First-principles data

Within r2SCAN, rhombohedral C2HfSi (R3m, #160) (+3.38% shear strain between [11-20] and [1-100]) is found to have an energy relative to the unstrained cell of 4.944 meV/atom and a shear stress of 3.539 GPa.
Within GFN1-xTB (tight binding), cubic ordered Si0.25Ge0.75C (P-43m, #215) (+3% biaxial strain in the (111) plane, other dimensions held) is found to have an energy relative to the unstrained cell of 27.87 meV/atom and a mean in-plane stress, positive in tension of 11.51 GPa.
cubic NSc (-1% biaxial strain in the (001) plane) was studied in PBE, where its energy relative to the unstrained cell equals 3.384 meV/atom and its mean in-plane stress, positive in tension equals -4.607 GPa.
Within rev-vdW-DF2, orthorhombic ordered Cd0.5Zn0.5Se0.5Te0.5 (Pmm2, #25) (+2% biaxial strain in the (001) plane, other dimensions held) is found to have an energy relative to the unstrained cell of 6.807 meV/atom and a mean in-plane stress, positive in tension of 1.790 GPa.
Within SevenNet-0 (machine-learned potential), Pb2TiRuO6 (I4/m) (+1.6% uniaxial strain along [001]) is found to have an energy relative to the unstrained cell of 1.476 meV/atom and a uniaxial stress, positive in tension of 2.326 GPa.
RbC8 (P6/mmm) (+2% uniaxial strain along [0001]) was studied in SevenNet-l3i5 (machine-learned potential), where its energy relative to the unstrained cell equals 0.520 meV/atom and its uniaxial stress, positive in tension equals 0.562 GPa.
SnGe2O6 (C2) (-2% biaxial strain in the (010) plane) was studied in PBEsol, where its energy relative to the unstrained cell equals 3.126 meV/atom and its mean in-plane stress, positive in tension equals -1.548 GPa.
Within MACE-MPA-0 (machine-learned potential), double perovskite O6Sr2WZn (P21/c, #14) (+2% biaxial strain in the (001) plane) is found to have an energy relative to the unstrained cell of 4.582 meV/atom and a mean in-plane stress, positive in tension of 2.671 GPa.
tetragonal AsSiTa (P4/nmm, #129) (+1% biaxial strain in the (001) plane) was studied in PET-OMAD-S (machine-learned potential), where its energy relative to the unstrained cell equals 2.838 meV/atom and its mean in-plane stress, positive in tension equals 2.802 GPa.
Within MACE-MPA-0 (machine-learned potential), rhombohedral Ba3BiNaO6 (R-3c, #167) (+1% uniaxial strain along [1-100]) is found to have an energy relative to the unstrained cell of 0.482 meV/atom and a uniaxial stress, positive in tension of 0.861 GPa.
Within vdW-DF-cx, orthorhombic AuCuSn8 (C222, #21) (-0.8% uniaxial strain along [010]) is found to have an energy relative to the unstrained cell of 0.220 meV/atom and a uniaxial stress, positive in tension of -0.401 GPa.
rhombohedral GaO4TlZn (R3m, #160) (+2.25% biaxial strain in the (10-10) plane) was studied in PBEsol, where its energy relative to the unstrained cell equals 7.310 meV/atom and its mean in-plane stress, positive in tension equals 4.373 GPa.